- MoVNbO<sub>6</sub> (#15): r2SCAN+U energy separation between the spin-up and spin-down valence band maxima 2.04 eV, opposite-spin CBM relative to the overall CBM 1.05 eV
- C<sub>6</sub>H<sub>10</sub>CuLi<sub>2</sub>O<sub>11</sub> (#2): r2SCAN+rVV10 energy separation between the spin-up and spin-down valence band maxima 0.01 eV, opposite-spin CBM relative to the overall CBM 2.38 eV
- quadruple perovskite CaCu3Mn4O12 (Im-3): r2SCAN+U energy separation between the spin-up and spin-down valence band maxima 0.55 eV, opposite-spin CBM relative to the overall CBM 1.37 eV
- TiRbP<sub>2</sub>O<sub>7</sub> (#14): r2SCAN+U energy separation between the spin-up and spin-down valence band maxima 2.54 eV, opposite-spin CBM relative to the overall CBM 0.67 eV
- AmK<sub>3</sub>Si<sub>2</sub>O<sub>7</sub> (#63): r²SCAN energy separation between the spin-up and spin-down valence band maxima 2.29 eV, opposite-spin CBM relative to the overall CBM 1.39 eV
- PuFeRa<sub>2</sub>O<sub>6</sub> (#225): r2SCAN+U energy separation between the spin-up and spin-down valence band maxima 0.48 eV, opposite-spin CBM relative to the overall CBM 0.61 eV
- AlIrVHf (#216): r²SCAN energy separation between the spin-up and spin-down valence band maxima 0.58 eV, opposite-spin CBM relative to the overall CBM 0.33 eV
- Bi<sub>6</sub>AtO<sub>12</sub> (#148): r2SCAN+rVV10 energy separation between the spin-up and spin-down valence band maxima 0.30 eV, opposite-spin CBM relative to the overall CBM 2.51 eV
- C<sub>18</sub>H<sub>14</sub>CuN<sub>8</sub> (#2): r2SCAN+rVV10 energy separation between the spin-up and spin-down valence band maxima 0.16 eV, opposite-spin CBM relative to the overall CBM 1.00 eV
- stoiberite (V<sub>2</sub>Cu<sub>5</sub>O<sub>10</sub>): r²SCAN energy separation between the spin-up and spin-down valence band maxima 0.20 eV, opposite-spin CBM relative to the overall CBM 0.28 eV
- β-YF3-type YbF<sub>3</sub>: r²SCAN energy separation between the spin-up and spin-down valence band maxima 0.93 eV, opposite-spin CBM relative to the overall CBM 6.28 eV
- InBa<sub>2</sub>F<sub>8</sub> (#12): r²SCAN energy separation between the spin-up and spin-down valence band maxima 0.01 eV, opposite-spin CBM relative to the overall CBM 5.44 eV
- NpCaNaBr<sub>6</sub> (#163): r2SCAN+U energy separation between the spin-up and spin-down valence band maxima 1.29 eV, opposite-spin CBM relative to the overall CBM 0.85 eV
- MnNa<sub>3</sub>F<sub>7</sub> (#8): r2SCAN+U energy separation between the spin-up and spin-down valence band maxima 0.01 eV, opposite-spin CBM relative to the overall CBM 0.86 eV
- VHgSbCl<sub>6</sub> (#149): r2SCAN+U+rVV10 energy separation between the spin-up and spin-down valence band maxima 0.07 eV, opposite-spin CBM relative to the overall CBM 1.46 eV
- CoS<sub>2</sub>O<sub>8</sub> (#1): r2SCAN+U energy separation between the spin-up and spin-down valence band maxima 0.11 eV, opposite-spin CBM relative to the overall CBM 0.79 eV